Q: What does DFT (PBEsol) give for Mg3ZnO4 (space group Pmm2) (at 4 GPa) (remark: without LO-TO splitting)?
A: The top zone-centre optical mode is 564 cm⁻¹.